Computed values

r²SCAN+rVV10 predicts that TlHfTe2 (P-3m1) has a computed band gap of 0.00 eV.